DFT results

## orthorhombic FrTe (Pbam, No. 55), Sb_Te center, 1-in-16 replacement
r2SCAN results
net spin magnetic moment per cell: 1.004 Bohr magnetons
maximum site-projected spin moment: 0.276 Bohr magnetons

## MgCd6S3Te4 (R3m), neutral Cd vacancy (site 3 of 6), 42-atom cell
r2SCAN results
remark: doubtful: the moment doesn't fit the electron count, so bands are partly filled on this k-mesh
net spin magnetic moment per cell: 0.744 Bohr magnetons
maximum site-projected spin moment: 0.113 Bohr magnetons

## tetragonal AgAlMg2S4 (I-42m, No. 121), Na_Mg center, 1-in-10 replacement
PBEsol results
net spin magnetic moment per cell: 0.918 Bohr magnetons
maximum site-projected spin moment: 0.058 Bohr magnetons

## monoclinic MgO4W, Mn_Mg center, 1-in-4 replacement
r2SCAN results
net spin magnetic moment per cell: 5 Bohr magnetons

## cubic perovskite FeO3Sr (Pm-3m, No. 221), Zr_Sr center, x_Zr = 12.5%
HSE06 results
net spin magnetic moment per cell: 33.98 Bohr magnetons
maximum site-projected spin moment: 3.904 Bohr magnetons

## trigonal ordered Ga0.75Al0.25Te0.25Se0.75 (P3m1, No. 156), neutral V_Al center (next to 1 Ga and 3 Te), 64-atom simulation cell
r2SCAN+D3(BJ) results
remark: doubtful: the moment doesn't fit the electron count, so bands are partly filled on this k-mesh
net spin magnetic moment per cell: 0.556 Bohr magnetons
maximum site-projected spin moment: 0.109 Bohr magnetons

## CrSbS3 (Pnma), Br substituting for S (next to 2 Cr and 1 Sb), 1 in 24
GAM results
remark: doubtful: the moment doesn't fit the electron count, so bands are partly filled on this k-mesh
net spin magnetic moment per cell: 24.78 Bohr magnetons
maximum site-projected spin moment: 3.267 Bohr magnetons

## tetragonal Co2Fe5NiPd2 (P4/mmm, No. 123), Mn_Fe center (next to 4 Co, 4 Fe and 4 Pd), x_Mn = 20%
r2SCAN results
remark: doubtful: the k-mesh, or the interpolation on it, may be too coarse
net spin magnetic moment per cell: 20.72 Bohr magnetons

## hexagonal CuKS (P63/mmc, No. 194), neutral Cu_i center, 24-atom simulation cell
r2SCAN results
net spin magnetic moment per cell: 1 Bohr magnetons
maximum site-projected spin moment: 0.157 Bohr magnetons

## SrAgTeF (P4/nmm), P substituting for Te, 1 in 8
r2SCAN results
remark: doubtful
net spin magnetic moment per cell: 0.333 Bohr magnetons
maximum site-projected spin moment: 0.098 Bohr magnetons

## monoclinic AsCsH (C2/m, No. 12), neutral V_H center, 54-atom simulation cell
r2SCAN results
net spin magnetic moment per cell: 1 Bohr magnetons
maximum site-projected spin moment: 0.232 Bohr magnetons

## rhombohedral ordered In0.5Ga0.5AlS3 (R3, No. 146), Sn_Al center (site 1 of 2), 1-in-6 replacement
PBEsol results
remark: doubtful
net spin magnetic moment per cell: 0.248 Bohr magnetons
maximum site-projected spin moment: 0.046 Bohr magnetons

## SeZn, Sc_Zn center, 1-in-16 replacement
PBEsol results
remark: doubtful: the moment doesn't fit the electron count, so bands are partly filled on this k-mesh
net spin magnetic moment per cell: 0.816 Bohr magnetons
maximum site-projected spin moment: 0.406 Bohr magnetons

## monoclinic La3O9ScY2 (Cm, No. 8), Ti_Y center (site 2 of 2), 1-in-4 replacement
rMS-RPBEl results
remark: doubtful: the cell may not be fully relaxed
net spin magnetic moment per cell: 0.999 Bohr magnetons
maximum site-projected spin moment: 0.294 Bohr magnetons

## Sn5Si7 (Pmm2), Co substituting for Si (site 3 of 7), 1 in 14
PBEsol results
remark: doubtful
net spin magnetic moment per cell: 0.120 Bohr magnetons
maximum site-projected spin moment: 0.088 Bohr magnetons

## triclinic ordered Ga0.6Al0.4P0.2As0.8 (P1, No. 1), neutral V_Al center (next to 4 As), 30-atom simulation cell
LDA results
net spin magnetic moment per cell: 0.979 Bohr magnetons
maximum site-projected spin moment: 0.189 Bohr magnetons

## Ruddlesden-Popper Ba2ZrO4 (I4/mmm), Rh substituting for Zr, 1 in 5
PBEsol+SOC results
net spin magnetic moment per cell: 0.954 Bohr magnetons
maximum site-projected spin moment: 0.534 Bohr magnetons
magnitude of the largest atomic orbital magnetic moment: 0.472 Bohr magnetons

## hexagonal O2Si (P6322, No. 182), Pd_Si center, 1-in-12 replacement
PBEsol results
net spin magnetic moment per cell: 2 Bohr magnetons
maximum site-projected spin moment: 0.886 Bohr magnetons

## triclinic As2CuMn2O8 (P-1, No. 2), neutral H_i center, 26-atom simulation cell
PBEsol results
net spin magnetic moment per cell: 19 Bohr magnetons
maximum site-projected spin moment: 4.078 Bohr magnetons

## orthorhombic CrIn2O8Sb (Cmmm, No. 65), S_O center (next to 1 Cr), 1-in-16 replacement
HSE12 results
net spin magnetic moment per cell: 2 Bohr magnetons
maximum site-projected spin moment: 2.021 Bohr magnetons

## CrRuFeGe (R3m), Si substituting for Ge, 1 in 8
PBEsol results
net spin magnetic moment per cell: 0.000 Bohr magnetons
maximum site-projected spin moment: 2.062 Bohr magnetons

## rhombohedral ordered Ga1.25Al0.75NP (R3m, No. 160), C_N center (site 2 of 4), 1-in-12 replacement
HSE06 results
remark: doubtful
net spin magnetic moment per cell: 0.000 Bohr magnetons
maximum site-projected spin moment: 0.097 Bohr magnetons

## Fe2ZrO5 (Cmcm), neutral O vacancy (next to 2 Fe and 1 Zr), 48-atom cell
PBEsol results
remark: doubtful
net spin magnetic moment per cell: 0.135 Bohr magnetons
maximum site-projected spin moment: 3.673 Bohr magnetons

## Sr5Ca (Pmmn), Ti substituting for Ca, 1 in 4
r2SCAN results
remark: doubtful: the moment doesn't fit the electron count, so bands are partly filled on this k-mesh
net spin magnetic moment per cell: 9.753 Bohr magnetons
maximum site-projected spin moment: 2.833 Bohr magnetons